Simulation summary

Within DFT (PBEsol), polar orthorhombic (Pca21) Hf0.5Zr0.5O2 with Ca on 6.25% of the cation sites and Ta on 12.5% of the cation sites (stress-free, one quasi-random Hf13Zr13Ta4Ca2O64 cell, single domain, axis 1 the long one and 3 along the polarization as counted from fluorite) (remark: not checked against measurements) is found to have an elastic constant C44 of 81 GPa, an elastic constant C55 of 82 GPa and an elastic constant C66 of 119 GPa.
An O atom (bonded to 3 In and 1 Zn; 2.50 Å from the defect) at an O vacancy holding two H (charge 0; as two H on metals; the missing O was bonded to 3 In and 1 Zn; nearest metals Zn at 1.9 Å, In at 2.1 Å, In at 2.2 Å, In at 2.8 Å and In at 3.0 Å) in amorphous ternary oxide containing indium and zinc in a mole ratio of 1 to 1 was studied in r2SCAN meta-GGA (remark: such values missed their lab check; a learned potential made the glass), where its ¹⁷O C_Q equals 2.31 MHz and its electric field gradient asymmetry parameter equals 0.78.
the aqueous Sn(OH)3-OSn(OH)3 + H3PO4 reaction (Sn–O cleavage, SnO2 cluster model) (explicit solvation by 2 extra H2O, etchant conc. 1 M, alternate mechanism to the lowest found, via initial addition of the new ligand to the metal) was studied in ωB97M-V/SMD//B3LYP-D4 (remark: this method missed its lab check; the metal has fewer neighbors than in many solids, so may react far more easily than its film; the metal may hold too few waters; ωB97M-V's barriers on metals are below measured ones; forms with a further bridge, which can be much lower, were left out), where its largest free energy barrier at 25 °C measured from the reactants or any preceding minimum equals 58.2 kJ/mol.
S on As's site in free-standing monolayer arsenene (buckled honeycomb) was studied in r2SCAN+rVV10+SOC (remark: such values missed their lab check), where its donor level (1+/0) above Ev equals 0.50 eV, its donor level (1+/0) below Ec equals 1.29 eV, its (+1/0) charge transition level relative to the vacuum level equals -5.04 eV, its acceptor level (0/1−) above Ev equals 1.54 eV, its acceptor level (0/1−) below Ec equals 0.26 eV and its (0/-1) charge transition level relative to the vacuum level equals -4.01 eV.
Within r2SCAN ΔSCF on r2SCAN+rVV10 geometries, a surface Hf atom (bonded to 6 O, and to O of the adsorbate; 1.6 Å below the adsorbate-free surface's top heavy atom) beside reacted atomic O (turned into H2NO (with NH2 from the slab, on Hf)) on aminated m-HfO2(001) surface with bridging NH2 and bridging OH coverages of 3.8 and 3.8 nm⁻², respectively (coverage 0.95 × 10¹⁴ cm⁻²) (remark: its lab check passed, but had no case like this; the surface is metastable, as it has a lower form; other products may be lower; less sure for a transition metal in a compound) is found to have a Hf 4f7/2 BE shift from the substrate signal of -0.02 eV, a Hf 4f7/2 initial-state shift vs. the substrate line of -0.13 eV and a relaxation contribution to the Hf 4f7/2 chemical shift with respect to the substrate peak of 0.11 eV.
the reaction N2H4* + Cl* → NH2NH* + HCl* on Mo(321) precovered with 7.2 Cl per nm² (1.11 nm² cell) was studied in rev-vdW-DF2 (remark: this method missed its lab check on clean surfaces' barriers; the barrier may be too high, as the path starts above the reactants' lowest state), where its ETS − EIS, with the reactants adsorbed separately as the initial state equals 1.75 eV and its reverse reaction barrier with respect to separately adsorbed products equals 0.25 eV.
An O atom (bonded to 3 In and 1 Zn; 3.17 Å from the defect) at an O vacancy (charge +2; the missing O was bonded to 2 In and 1 Zn; nearest metals Zn at 2.2 Å, In at 2.3 Å, In at 2.9 Å, Ga at 3.0 Å and In at 3.6 Å) in amorphous In-Ga-Zn oxide (In:Ga:Zn = 10:1:1) was studied in r2SCAN meta-GGA (remark: such values missed their lab check; a learned potential made the glass), where its ¹⁷O C_Q equals -3.35 MHz and its electric field gradient asymmetry parameter equals 0.29.
Within r2SCAN meta-GGA, a Zn atom (with a share of the trapped electrons; neighbours O at 1.90, 1.96 and 2.00 Å; nearest metal Ga at 2.53 Å; 1.83 Å from the defect) at an O vacancy with one H 2.1 Å away (charge -1; as H on metal; the missing O was bonded to 1 Ga and 3 Zn; the metals nearest to the vacant site are Ga at 1.7 Å, Zn at 1.8 Å, Zn at 2.0 Å, Zn at 2.6 Å and Zn at 2.7 Å) in InGaZnO4 (amorphous, quench rate = 270 K/ps) (remark: such values missed their lab check; a learned potential made the glass; it may ionize in a larger cell; metals trap two of the electrons, and in HSE06 such forms are almost never as stable as charge +1; includes a lasting rearrangement of the glass) is found to have a C_Q (e²qQ/h) of ⁶⁷Zn of 22.1 MHz and an electric field gradient asymmetry parameter of 0.74.
Within B3LYP-D4/C-PCM, the second TS for breaking the Si-Si bond of SiH2(SiH3)-SiH3 (model cluster for silicon) by F⁻ ion in water (4 further explicit waters, etchant at 1 mol/L, associative path; at this point: Si-O forms and Si-Si breaks) is found to have a length of the Si–Si bond to the leaving group of 3.943 Å, an imaginary frequency (absolute value) of 72 cm⁻¹, a bond-forming Si–O distance of 3.448 Å and an attack angle relative to the bond to the leaving group of 54 °.
Within r2SCAN on r2SCAN+rVV10 geometries, an O atom (bonded to C, and to 3 Cu of the surface) of intact adsorbed OCH3 on Cu(111) (clean surface) (coverage 1.14 × 10¹⁴ cm⁻²) is found to have a Bader effective charge of oxygen in the ground state of -1.14 e, an O Bader charge (core-hole state, incl. hole charge) of -0.74 e and an adsorbate Bader electron gain in the core-hole state (overstates charge transfer) of 0.47.
a freestanding ZrO2 membrane with (001) faces and 6 cation layers, derived from the polar oIII polymorph (Pca2_1) (bulk P ∥ c, 1×2 cell, 1 × [OH⁻(ads) on the +P face, H⁺(ads) on the −P face] per 53 Å² cell) was studied in PBEsol on r2SCAN+rVV10 geometries (remark: not checked against measurements; includes the effect of the field from its faces' net charge; rough, as the bare film leaves this phase), where its reaction energy ΔE per +/− charge pair deposited on the surfaces of the adsorbate-free slab, with H2O as reactant (negative if downhill) equals -0.115 eV.
Within HSE06 hybrid DFT, a Cr_B center in Al7BN8 in Cm, no. 8 (chemically ordered alloy) (remark: this method missed its lab check) is found to have a q_max (stable charge states) of 1 e.